In-Ga-Zn oxide (amorphous, 2:1:1 metal atomic ratio), O atom (bonded to 3 In; 3.85 Å from the defect) at interstitial H (charge -1; as a hydroxyl; nearest metals Zn at 2.5 Å, Zn at 2.6 Å, Ga at 2.7 Å, In at 2.8 Å and Ga at 3.0 Å)
functional: r2SCAN
remark: not checked against measurements; a learned potential made the glass; the structure isn't a minimum in HSE06; metals trap two of the electrons, and in HSE06 such forms are almost never as stable as charge +1; includes a lasting rearrangement of the glass; without the cell's charged background, about 0.2 eV higher per unit of positive charge; with the core hole its sign may differ
initial-state O 1s binding-energy shift (relative to its element's mean in the defect-free film): -0.26 eV
initial-state O 1s binding-energy shift (relative to the same atom without the defect): 0.13 eV

a-HfO2-coated a-In3GaZn2O8, model's only O atom bonded to two In, one Hf and one Zn in the amorphous In3GaZn2O8 in a stack
functional: PBEsol on HSE06 geometries
remark: atoms' shifts narrowly missed their lab check; one small model of the interface
initial-state O 1s binding-energy shift (relative to the mean line inside the amorphous In3GaZn2O8): -0.09 eV